Task: estimate the r2SCAN result for CoNiIn₆ [Pmn2₁].
Answer: enthalpy of mixing ΔH_mix from the P42/mnm end members CoIn₃ and NiIn₃ 1.458 meV atom⁻¹